Computed values

Be2Si2As3P in C2; r2SCAN meta-GGA; mean CLTE (1000 K): 7.1 ×10⁻⁶ K⁻¹; mean CLTE (1300 K): 7.2 ×10⁻⁶ K⁻¹
ordered SrTe0.25Se0.75 in P2/c, at 300 K; r2SCAN+rVV10; median mean free path (MFP) of heat-conducting phonons: 38 nm; median vg of heat-carrying phonons: 2.0 km/s; median τph (heat carriers): 17 ps
RbLuS2 in R-3m; r2SCAN and r2SCAN+rVV10; highest polar longitudinal optical phonon frequency: 301 cm-1
stannite Ag2CdSnS4, at 300 K; r2SCAN+rVV10; frequency below which phonons contribute 50% of κL in 100 nm grains: 46 cm-1; frequency below which phonons contribute 90% of κL in 100 nm grains: 125 cm-1
Sc3Al3C2O5 in P63/mmc; r2SCAN meta-GGA; highest polar longitudinal optical phonon frequency: 813 cm-1
Ca5(BO3)3F in Cm, p-type conduction; r2SCAN + spin-orbit coupling; Seebeck coefficient S at T = 900 K and doping concentration 1e+18 cm⁻³: 791 μV K⁻¹; Seebeck coefficient S at T = 900 K and doping concentration 1e+19 cm⁻³: 593 μV K⁻¹; Seebeck coefficient S at T = 900 K and doping concentration 1e+20 cm⁻³: 394 μV K⁻¹; Seebeck coefficient S at T = 900 K and doping concentration 1e+21 cm⁻³: 194 μV K⁻¹
Cr2SnTeO8 in Cmmm; r2SCAN+U and HSE06; electronic contribution to the dielectric constant: 4.40; ionic dielectric constant ε_ion: 6.11; n: 2.10; birefringence: 0.176; reflectivity below the band gap: 0.126; electronic polarizability: 16.5 Å³ per formula unit
MnSbO4 in Cmmm, at 300 K; r2SCAN+U; median vg (heat carriers, highest-κ direction): 4.3 km/s; median phonon scattering time for heat-carrying modes in the direction of best heat conduction: 10 ps
Na3SbO3 in I-43m; r2SCAN meta-GGA; C11: 90.6 GPa; C12: 23.3 GPa; C44: 32.2 GPa
SiPN3 in Cc, at 300 K; r2SCAN meta-GGA; κ_lat: 97 W m-1 K-1; κL (isotopically pure): 98 W m-1 K-1; lattice thermal conductivity at a grain size of 100 nm: 30 W m-1 K-1; lattice component of thermal diffusivity: 49 mm²/s; isochoric heat capacity per unit volume: 1.96 MJ/(m³ K); mode-heat-capacity-weighted average anharmonic linewidth as a percentage of frequency: 0.34
Bi2TeI in R-3m; r2SCAN+rVV10; N(EF) with SOC: 0.11 per eV per atom
CuFe2Rh3S8 in R3m, at 300 K; r2SCAN meta-GGA; median mean free path (MFP) of heat-conducting phonons: 130 nm; median vg of heat-carrying phonons: 2.9 km/s; median τph (heat carriers): 33 ps